DFT results

adsorbate-free Cu(111), etch step CF4(g) → CF3 (on 1 Cu) + F (on 3 Cu) (CF4 breaking its C-F bond), surface unit cell of 0.88 nm² by rev-vdW-DF2//r²SCAN+rVV10 (remark: not checked against measurements) → adsorption energy before reaction (negative if bound) -0.12 eV, energy of reaction, separated reactants to product 0.21 eV